Computed values

Formula	Case	Method	Remark	Energy relative to AbBcA BcAaB stacking [meV per unit cell]	Interlayer spacing d (between the facing atomic planes) [Å]
a bilayer of α-In2Se3-type In2S3 (fourfold side up) on α-In2Se3-type In2S3 (fourfold side down) midway between AbBcA BcAaB and AbBcA CaBbC stacking	sites lettered from the bottom, anions in capitals	r2SCAN+rVV10	not checked against measurements	20.19	3.134
bilayer of α-In2Se3-type Ga2Se3 (fourfold side up) on α-In2Se3-type Ga2Se3 (fourfold side down) midway between AbBcA BcAaB and AbBcA CaBbC stacking	sites lettered from the bottom, anions in capitals	rev-vdW-DF2	not checked against measurements; sensitive to the choice of valence shells	25.79	3.218